{"compound": "gaseous PH2(hmds)", "system": "name: (bis(trimethylsilyl)amino)phosphine", "method": "ωB97M-V//ωB97X-D3(BJ)", "weight of N-centered 2p orbitals in the vertical-ionization hole orbital [%]": 52, "weight of C-centered 2p orbitals in the vertical-ionization hole orbital [%]": 18, "weight of P-centered 3p orbitals in the vertical-ionization hole orbital [%]": 12, "weight of H-centered 1s orbitals in the vertical-ionization hole orbital [%]": 10, "r_rms (ionized orbital, vertical ionization) [angstrom]": 2.1}
{"compound": "gaseous Hf(NMe2)3(O2CH)", "system": "name: tris(dimethylamido)(formato)hafnium", "method": "ωB97M-V//ωB97X-D3(BJ)", "weight of N-centered 2p orbitals in the vertical-ionization hole orbital [%]": 68, "weight of H-centered 1s orbitals in the vertical-ionization hole orbital [%]": 17, "weight of Hf-centered 5d orbitals in the vertical-ionization hole orbital [%]": 9, "r_rms (ionized orbital, vertical ionization) [angstrom]": 1.6}